{"compound": "amorphous SnO2", "system": "reaction Sn-O + H2O → Sn-OH + H-O of one molecule with one Sn-O bond, at one 2.05 Å bond picked for a low transition state, with the attacked Sn bonded to 5 O, and the leaving O to 3 Sn at angles of 106° and 126° to the bond, in the product", "method": "r²SCAN+rVV10", "remark": "a learned potential made the glass; other bonds change too; the attacked bond doesn't fully break", "r(Sn_attacked–O_leaving) [angstrom]": 2.29, "r(Sn_attacked–O_molecule) [angstrom]": 2.23, "interatomic distance between the reacting molecule's O and the migrating H [angstrom]": 1.91, "distance of the transferred hydrogen atom from the leaving oxygen atom [angstrom]": 0.98}